Calculated properties

Sr<sub>2</sub>Pt (R-3m, No. 166) by r2SCAN meta-GGA → energy of formation -0.68 eV per atom
ScInSi<sub>2</sub> (P-3m1, No. 164) by N12 → energy of formation -0.28 eV per atom